Calculated properties

Compound  Space group  Functional  Result
τ-phase Co₂₁U₂B₆  -  DFT (r2SCAN)  unscreened Drude plasma frequency ħω_p 2.20 eV; lowest plasmon energy 12.18 eV; Q_LSP (−ε′/ε″) at 633 nm 0.09; fraction of incident sunlight absorbed by an opaque specimen 38 %; visible light transmittance of a 10 nm film 19 %; avg. Im ε_inter for λ from 800 to 2500 nm 53
Ga₃Ir₄MgCa₂  P4̄m2  DFT (r2SCAN)  unscreened Drude plasma frequency ħω_p 3.42 eV; smallest principal Drude plasma energy ħω_p 2.66 eV; lowest plasmon energy 14.31 eV; Q_LSP (−ε′/ε″) at 633 nm 0.10; fraction of incident sunlight absorbed by an opaque specimen 41 %; visible light transmittance of a 10 nm film 23 %
AlMoIr₂  P4/mmm  DFT (r2SCAN)  unscreened Drude plasma frequency ħω_p 5.81 eV; smallest principal Drude plasma energy ħω_p 5.68 eV; fraction of incident sunlight absorbed by an opaque specimen 41 %; visible light transmittance of a 10 nm film 11 %; width of the hyperbolic region 0.00 eV; avg. Im ε_inter for λ from 800 to 2500 nm 21
Zn₆Ca₅Sr  Cmmm  DFT (r2SCAN)  unscreened Drude plasma frequency ħω_p 5.25 eV; smallest principal Drude plasma energy ħω_p 4.96 eV; lowest plasmon energy 9.53 eV; Q_LSP (−ε′/ε″) at 633 nm 0.15; fraction of incident sunlight absorbed by an opaque specimen 30 %; visible light transmittance of a 10 nm film 37 %
Pt₆Sr₂GeAs  C2/m  DFT (r2SCAN)  unscreened Drude plasma frequency ħω_p 3.54 eV; smallest principal Drude plasma energy ħω_p 2.94 eV; lowest plasmon energy 11.33 eV; Q_LSP (−ε′/ε″) at 633 nm 0.00; fraction of incident sunlight absorbed by an opaque specimen 44 %; visible light transmittance of a 10 nm film 25 %
Fe₂ScBP  I4mm  DFT (r2SCAN)  unscreened Drude plasma frequency ħω_p 3.75 eV; smallest principal Drude plasma energy ħω_p 3.30 eV; lowest plasmon energy 19.38 eV; fraction of incident sunlight absorbed by an opaque specimen 46 %; visible light transmittance of a 10 nm film 26 %; width of the hyperbolic region 0.00 eV
Ni₃Fe  Pmmm  DFT (r2SCAN)  unscreened Drude plasma frequency ħω_p 6.68 eV; smallest principal Drude plasma energy ħω_p 6.19 eV; lowest plasmon energy 11.64 eV; Q_LSP (−ε′/ε″) at 633 nm 0.27; fraction of incident sunlight absorbed by an opaque specimen 32 %; visible light transmittance of a 10 nm film 16 %
Nb₂HfC₃  Immm  DFT (r2SCAN)  unscreened Drude plasma frequency ħω_p 6.11 eV; smallest principal Drude plasma energy ħω_p 5.37 eV; lowest plasmon energy 11.02 eV; Q_LSP (−ε′/ε″) at 633 nm 0.05; fraction of incident sunlight absorbed by an opaque specimen 44 %; visible light transmittance of a 10 nm film 50 %
Ga₂Au₄Na  P2₁/c  DFT (r2SCAN)  unscreened Drude plasma frequency ħω_p 3.75 eV; smallest principal Drude plasma energy ħω_p 3.29 eV; Q_LSP (−ε′/ε″) at 633 nm 0.53; fraction of incident sunlight absorbed by an opaque specimen 31 %; visible light transmittance of a 10 nm film 21 %; avg. Im ε_inter for λ from 800 to 2500 nm 59
Ag₄Pt₅  I4/mmm  DFT (r2SCAN)  unscreened Drude plasma frequency ħω_p 5.18 eV; smallest principal Drude plasma energy ħω_p 4.84 eV; lowest plasmon energy 22.98 eV; Q_LSP (−ε′/ε″) at 633 nm 0.79; fraction of incident sunlight absorbed by an opaque specimen 28 %; visible light transmittance of a 10 nm film 27 %
Zn₄MgSc₂Y  R3̄m  DFT (r2SCAN)  unscreened Drude plasma frequency ħω_p 3.78 eV; smallest principal Drude plasma energy ħω_p 3.57 eV; lowest plasmon energy 13.37 eV; fraction of incident sunlight absorbed by an opaque specimen 43 %; visible light transmittance of a 10 nm film 27 %; width of the hyperbolic region 0.00 eV
LiIrPt2  Cmmm  DFT (r2SCAN)  unscreened Drude plasma frequency ħω_p 7.44 eV; smallest principal Drude plasma energy ħω_p 6.70 eV; Q_LSP (−ε′/ε″) at 633 nm 0.97; fraction of incident sunlight absorbed by an opaque specimen 23 %; visible light transmittance of a 10 nm film 18 %; width of the hyperbolic region 0.00 eV
Ga₃Zn₉W₂  P3̄m1  DFT (r2SCAN)  unscreened Drude plasma frequency ħω_p 4.37 eV; smallest principal Drude plasma energy ħω_p 4.25 eV; lowest plasmon energy 14.52 eV; fraction of incident sunlight absorbed by an opaque specimen 53 %; visible light transmittance of a 10 nm film 32 %; width of the hyperbolic region 0.00 eV
Y2RuRhZn  Imm2  DFT (r2SCAN)  unscreened Drude plasma frequency ħω_p 3.74 eV; smallest principal Drude plasma energy ħω_p 3.62 eV; lowest plasmon energy 12.47 eV; fraction of incident sunlight absorbed by an opaque specimen 44 %; visible light transmittance of a 10 nm film 29 %; width of the hyperbolic region 0.00 eV
Pt₂ScSi₂  P4/nmm  DFT (r2SCAN)  unscreened Drude plasma frequency ħω_p 4.04 eV; smallest principal Drude plasma energy ħω_p 3.86 eV; lowest plasmon energy 19.51 eV; fraction of incident sunlight absorbed by an opaque specimen 48 %; visible light transmittance of a 10 nm film 29 %; width of the hyperbolic region 0.00 eV
La₅PTe₄  I4/mmm  r2SCAN+rVV10  unscreened Drude plasma frequency ħω_p 3.81 eV; smallest principal Drude plasma energy ħω_p 2.82 eV; lowest plasmon energy 10.43 eV; fraction of incident sunlight absorbed by an opaque specimen 58 %; visible light transmittance of a 10 nm film 69 %; width of the hyperbolic region 0.00 eV
Zn₂ZrMg  P4/mmm  DFT (r2SCAN)  unscreened Drude plasma frequency ħω_p 5.07 eV; smallest principal Drude plasma energy ħω_p 4.70 eV; lowest plasmon energy 14.24 eV; fraction of incident sunlight absorbed by an opaque specimen 41 %; visible light transmittance of a 10 nm film 26 %; width of the hyperbolic region 0.00 eV
Al₉LaCa₂  R3̄m  DFT (r2SCAN)  unscreened Drude plasma frequency ħω_p 3.94 eV; smallest principal Drude plasma energy ħω_p 3.66 eV; lowest plasmon energy 13.65 eV; Q_LSP (−ε′/ε″) at 633 nm 0.52; fraction of incident sunlight absorbed by an opaque specimen 30 %; visible light transmittance of a 10 nm film 18 %
Al₃ZnLi₄  P4̄m2  DFT (r2SCAN)  unscreened Drude plasma frequency ħω_p 5.47 eV; smallest principal Drude plasma energy ħω_p 5.37 eV; lowest plasmon energy 1.42 eV; above-plasmon transparency window width 0.00 eV; fraction of incident sunlight absorbed by an opaque specimen 42 %; visible light transmittance of a 10 nm film 17 %
Sr2PtAu3Sn4  P-4m2  DFT (r2SCAN)  unscreened Drude plasma frequency ħω_p 5.12 eV; smallest principal Drude plasma energy ħω_p 3.71 eV; lowest plasmon energy 11.91 eV; Q_LSP (−ε′/ε″) at 633 nm 0.41; fraction of incident sunlight absorbed by an opaque specimen 36 %; visible light transmittance of a 10 nm film 35 %
Fe2CoSi  P4mm  DFT (r2SCAN)  unscreened Drude plasma frequency ħω_p 3.52 eV; smallest principal Drude plasma energy ħω_p 0.80 eV; lowest plasmon energy 19.69 eV; fraction of incident sunlight absorbed by an opaque specimen 42 %; visible light transmittance of a 10 nm film 18 %; width of the hyperbolic region 0.07 eV
Sc₄PSe₃  I4/mmm  DFT (r2SCAN)  unscreened Drude plasma frequency ħω_p 4.60 eV; smallest principal Drude plasma energy ħω_p 2.42 eV; lowest plasmon energy 18.25 eV; Q_LSP (−ε′/ε″) at 633 nm 0.13; fraction of incident sunlight absorbed by an opaque specimen 48 %; visible light transmittance of a 10 nm film 77 %
Ga₇Cu₄La₃  C2/m  DFT (r2SCAN)  unscreened Drude plasma frequency ħω_p 2.99 eV; smallest principal Drude plasma energy ħω_p 2.58 eV; lowest plasmon energy 13.53 eV; Q_LSP (−ε′/ε″) at 633 nm 0.20; fraction of incident sunlight absorbed by an opaque specimen 39 %; visible light transmittance of a 10 nm film 21 %
Ag₅Pd₂  C2/m  DFT (r2SCAN)  unscreened Drude plasma frequency ħω_p 6.68 eV; smallest principal Drude plasma energy ħω_p 6.05 eV; Q_LSP (−ε′/ε″) at 633 nm 0.60; fraction of incident sunlight absorbed by an opaque specimen 31 %; visible light transmittance of a 10 nm film 36 %; width of the hyperbolic region 0.00 eV
Zn₄Sr₅  C2/m  DFT (r2SCAN)  unscreened Drude plasma frequency ħω_p 3.07 eV; smallest principal Drude plasma energy ħω_p 2.16 eV; lowest plasmon energy 9.92 eV; Q_LSP (−ε′/ε″) at 633 nm 1.3; fraction of incident sunlight absorbed by an opaque specimen 31 %; visible light transmittance of a 10 nm film 53 %
Au₆MgSc₅  Immm  DFT (r2SCAN)  unscreened Drude plasma frequency ħω_p 4.69 eV; smallest principal Drude plasma energy ħω_p 4.03 eV; lowest plasmon energy 11.92 eV; Q_LSP (−ε′/ε″) at 633 nm 0.61; fraction of incident sunlight absorbed by an opaque specimen 38 %; visible light transmittance of a 10 nm film 54 %
NiCu3  Pmmn  DFT (r2SCAN)  unscreened Drude plasma frequency ħω_p 5.84 eV; smallest principal Drude plasma energy ħω_p 5.61 eV; Q_LSP (−ε′/ε″) at 633 nm 0.49; fraction of incident sunlight absorbed by an opaque specimen 32 %; visible light transmittance of a 10 nm film 24 %; avg. Im ε_inter for λ from 800 to 2500 nm 30
Ca₂SrP  R3̄m  r2SCAN+rVV10  unscreened Drude plasma frequency ħω_p 1.84 eV; smallest principal Drude plasma energy ħω_p 1.64 eV; lowest plasmon energy 9.37 eV; Q_LSP (−ε′/ε″) at 633 nm 0.24; fraction of incident sunlight absorbed by an opaque specimen 59 %; visible light transmittance of a 10 nm film 67 %
GaPt₈Ba₃  R3m  DFT (r2SCAN)  unscreened Drude plasma frequency ħω_p 3.24 eV; smallest principal Drude plasma energy ħω_p 3.09 eV; lowest plasmon energy 11.76 eV; fraction of incident sunlight absorbed by an opaque specimen 48 %; visible light transmittance of a 10 nm film 22 %; width of the hyperbolic region 0.00 eV
Y6Ru5Pd  Immm  DFT (r2SCAN)  unscreened Drude plasma frequency ħω_p 5.27 eV; smallest principal Drude plasma energy ħω_p 4.89 eV; lowest plasmon energy 11.40 eV; Q_LSP (−ε′/ε″) at 633 nm 0.27; fraction of incident sunlight absorbed by an opaque specimen 41 %; visible light transmittance of a 10 nm film 39 %
SrZnAs2  I4/mmm  DFT (r2SCAN)  unscreened Drude plasma frequency ħω_p 4.18 eV; smallest principal Drude plasma energy ħω_p 0.38 eV; lowest plasmon energy 2.00 eV; above-plasmon transparency window width 0.00 eV; fraction of incident sunlight absorbed by an opaque specimen 52 %; visible light transmittance of a 10 nm film 72 %
Zn₂Cu₂Y  I4/mmm  DFT (r2SCAN)  unscreened Drude plasma frequency ħω_p 6.76 eV; smallest principal Drude plasma energy ħω_p 6.04 eV; lowest plasmon energy 12.88 eV; Q_LSP (−ε′/ε″) at 633 nm 1.9; fraction of incident sunlight absorbed by an opaque specimen 23 %; visible light transmittance of a 10 nm film 45 %